Computed values

Crystal & Space group & Case & Method & Calculated bandgap energy [eV] \\
\hline
tetragonal Sc₂Ge & P4/nmm, no. 129 & (0 0 1) face, slab thickness = 22.3 Å & hybrid DFT (HSE06) & 0.00 \\
SnRh₂Y₃ & - & (101)-oriented slab, around 10 Å in thickness, indices relative to the ordered structure's axes, outermost Rh exchanged for Pt & hybrid DFT (HSE06) & 0.00 \\
orthorhombic Au₂RbPSe₄ & I222, no. 23 & (0 1 0) face, slab thickness = 12.0 Å & hybrid DFT (HSE06) & 2.65 \\
cubic Pt₃Rh & Pm3̄m, no. 221 & (1 1 1) face, slab thickness = 4.5 Å & PBEsol+DMFT & 0.00 \\
Pd3Cu4 & Fmmm & - & DFT (r2SCAN) & 0.00 \\
triclinic Ga₅In₃NAs₇ & P1, no. 1 & - & DFT (r2SCAN) & 0.00 \\
tetragonal AlZr₄ & I4/m, no. 87 & (1 1 0) face, slab thickness = 19.8 Å & hybrid DFT (HSE06) & 0.00 \\
monoclinic Ti₈C₂N₃ & C2/m, no. 12 & - & hybrid DFT (HSE06) & 0.00 \\
orthorhombic Zn₅Pt₆Zr & Cmmm, no. 65 & (0 1 0) face, slab thickness = 12.0 Å & r2SCAN+SOC & 0.00 \\
trigonal ZnCuOS & P3m1, no. 156 & (112̄0) face, slab thickness = 6.6 Å & PBEsol+DMFT & 0.00 \\
tetragonal Pd₄BaGe₄ & I4/m, no. 87 & (1 0 1) face, slab thickness = 8.3 Å & MS-PBEl & 0.00 \\
tetragonal RuTa₄ & I4/m, no. 87 & (1 1 0) face, slab thickness = 5.1 Å & DFT (PBEsol) & 0.00 \\